Simulation summary

[the study of a defect (r2SCAN, against HSE06's band edges)] orthorhombic LaGaO3 [Pnma], interstitial Cu: formation energy of the defect with the Fermi level at mid-gap, under growth conditions that favour it = 4.35 eV, interstitial formation energy at mid-gap (elemental reference) = 4.35 eV
[the study of a defect (r2SCAN+rVV10, against HSE06's band edges)] rhombohedral In7Te10 [R32], H_i: formation energy of the defect with the Fermi level at mid-gap, under growth conditions that favour it = 1.30 eV
[the study of a defect (r2SCAN+rVV10, against HSE06's band edges)] orthorhombic Ag2SnTe2Se [Cmc21], Cd_i: formation energy of the defect with the Fermi level at mid-gap, under growth conditions that favour it = 1.34 eV, interstitial formation energy at mid-gap (elemental reference) = 0.20 eV
[the study of a defect (r2SCAN, against HSE06's band edges)] tetragonal Cd2OSe [I-42d], Be_i: formation energy of the defect with the Fermi level at mid-gap, under growth conditions that favour it = 0.76 eV, interstitial formation energy at mid-gap (elemental reference) = -2.68 eV
[the study of a defect (r2SCAN, against HSE06's band edges)] monoclinic ordered BeSnAs0.5P1.5 [C2], Li_Be: formation energy of the defect with the Fermi level at mid-gap, under growth conditions that favour it = 0.95 eV
[the study of a defect (r2SCAN, against HSE06's band edges)] skutterudite CoAs3 [Im-3], interstitial Cd: formation energy of the defect with the Fermi level at mid-gap, under growth conditions that favour it = 1.07 eV, interstitial formation energy at mid-gap (elemental reference) = 0.97 eV
[the study of a defect (r2SCAN, against HSE06's band edges)] M'-type YTaO4, Fe_Ta: formation energy of the defect with the Fermi level at mid-gap, under growth conditions that favour it = 0.70 eV
[the study of a defect (r2SCAN+rVV10, against HSE06's band edges)] monoclinic BiSbTe3 [P2/m], Be_i: formation energy of the defect with the Fermi level at mid-gap, under growth conditions that favour it = 1.14 eV, interstitial formation energy at mid-gap (elemental reference) = 0.44 eV
[the study of a defect (r2SCAN+rVV10, against HSE06's band edges)] monoclinic C6H4B2N2SeCl6 [C2/c], Ga_C: formation energy of the defect with the Fermi level at mid-gap, under growth conditions that favour it = 6.25 eV
[the study of a defect (r2SCAN, against HSE06's band edges)] tetragonal CaSiP2 [P41212], Bi_Si: formation energy of the defect with the Fermi level at mid-gap, under growth conditions that favour it = 1.59 eV
[the study of a defect (r2SCAN+rVV10, against HSE06's band edges)] monoclinic BiSb7Te12 [C2/m], Mg_i: formation energy of the defect with the Fermi level at mid-gap, under growth conditions that favour it = 1.23 eV, interstitial formation energy at mid-gap (elemental reference) = -0.60 eV
[the study of a defect (r2SCAN+rVV10, against HSE06's band edges)] monoclinic Cu2CdGeTe3Se [Cm], Ni_i: formation energy of the defect with the Fermi level at mid-gap, under growth conditions that favour it = 1.77 eV, interstitial formation energy at mid-gap (elemental reference) = 1.24 eV
[the study of a defect (r2SCAN+rVV10, against HSE06's band edges)] monoclinic BiAsTe3 [P21/m], Ni_Bi: formation energy of the defect with the Fermi level at mid-gap, under growth conditions that favour it = 1.07 eV, defect formation energy E_f (most stable site, E_F at mid-gap, growth conditions favoring the defect) = 1.07 eV
[the study of a defect (r2SCAN+rVV10, against HSE06's band edges)] As2Te2Se [R-3m], interstitial Fe: formation energy of the defect with the Fermi level at mid-gap, under growth conditions that favour it = 1.60 eV, interstitial formation energy at mid-gap (elemental reference) = 0.99 eV
[the study of a defect (r2SCAN, against HSE06's band edges)] K2NiF4-type Ca2SiO4 [I4/mmm], As_i: formation energy of the defect with the Fermi level at mid-gap, under growth conditions that favour it = 7.72 eV, interstitial formation energy at mid-gap (elemental reference) = 7.72 eV
[the study of a defect (r2SCAN, against HSE06's band edges)] triclinic BaV8O21 [P-1], Pd_V: formation energy of the defect with the Fermi level at mid-gap, under growth conditions that favour it = 2.62 eV
[the study of a defect (r2SCAN, against HSE06's band edges)] orthorhombic Li2CdCl4 [Imma], H_i: formation energy of the defect with the Fermi level at mid-gap, under growth conditions that favour it = 1.45 eV
[the study of a defect (r2SCAN, against HSE06's band edges)] 2H-SiC, Mn_Si: formation energy of the defect with the Fermi level at mid-gap, under growth conditions that favour it = 2.59 eV
[the study of a defect (r2SCAN+rVV10, against HSE06's band edges)] tetragonal SrSbSe2F [P4/nmm], Na_i: formation energy of the defect with the Fermi level at mid-gap, under growth conditions that favour it = 0.53 eV, interstitial formation energy at mid-gap (elemental reference) = -1.48 eV
[the study of a defect (r2SCAN, against HSE06's band edges)] MoN2 [P-6m2], Te on N's site: formation energy of the defect with the Fermi level at mid-gap, under growth conditions that favour it = 8.91 eV
[the study of a defect (r2SCAN, against HSE06's band edges)] tetragonal Ag2BeSiS4 [I-4], Ni_i: formation energy of the defect with the Fermi level at mid-gap, under growth conditions that favour it = 1.82 eV, interstitial formation energy at mid-gap (elemental reference) = 1.39 eV
[the study of a defect (r2SCAN+rVV10, against HSE06's band edges)] monoclinic Ag2HgGeTe3S [Cm], Pt_Ag: formation energy of the defect with the Fermi level at mid-gap, under growth conditions that favour it = 1.94 eV
[the study of a defect (r2SCAN, against HSE06's band edges)] NaB3 [P4/mbm], Nb on B's site: formation energy of the defect with the Fermi level at mid-gap, under growth conditions that favour it = 7.38 eV, defect formation energy E_f (most stable site, E_F at mid-gap, growth conditions favoring the defect) = 7.38 eV
[the study of a defect (r2SCAN+rVV10, against HSE06's band edges)] monoclinic Ba2Cu2S3 [C2/m], Zn_i: formation energy of the defect with the Fermi level at mid-gap, under growth conditions that favour it = 1.92 eV, interstitial formation energy at mid-gap (elemental reference) = 0.65 eV
[the study of a defect (r2SCAN, against HSE06's band edges)] Sc2In4O9 [P-3c1], interstitial O: formation energy of the defect with the Fermi level at mid-gap, under growth conditions that favour it = 2.91 eV, interstitial formation energy at mid-gap (elemental reference) = 1.81 eV
[the study of a defect (r2SCAN+rVV10, against HSE06's band edges)] 2H-WSe2, Te_Se: formation energy of the defect with the Fermi level at mid-gap, under growth conditions that favour it = 0.17 eV
[the study of a defect (r2SCAN, against HSE06's band edges, with one trapped carrier's self-interaction removed)] BiTa7O19 [P-6c2], interstitial B: formation energy of the defect with the Fermi level at mid-gap, under growth conditions that favour it = -0.03 eV, interstitial formation energy at mid-gap (elemental reference) = -2.79 eV
[the study of a defect (r2SCAN+rVV10, against HSE06's band edges, with one trapped carrier's self-interaction removed)] monoclinic CdZn2Se3 [Cc], Tl_Zn: formation energy of the defect with the Fermi level at mid-gap, under growth conditions that favour it = 0.50 eV, defect formation energy E_f (most stable site, E_F at mid-gap, growth conditions favoring the defect) = 0.50 eV
[the study of a defect (r2SCAN, against HSE06's band edges)] β-CdP2 [P43212], Mn_P: formation energy of the defect with the Fermi level at mid-gap, under growth conditions that favour it = 2.28 eV
[the study of a defect (r2SCAN+rVV10, against HSE06's band edges)] InGa2Te3 [C2/m], Te vacancy: formation energy of the defect with the Fermi level at mid-gap, under growth conditions that favour it = 1.28 eV
[the study of a defect (r2SCAN, against HSE06's band edges)] orthorhombic BiTaO4 [Pnna], Ti_Bi: formation energy of the defect with the Fermi level at mid-gap, under growth conditions that favour it = 1.42 eV
[the study of a defect (r2SCAN, against HSE06's band edges)] monoclinic LaAl3O6 [C2/c], H_i: formation energy of the defect with the Fermi level at mid-gap, under growth conditions that favour it = 0.32 eV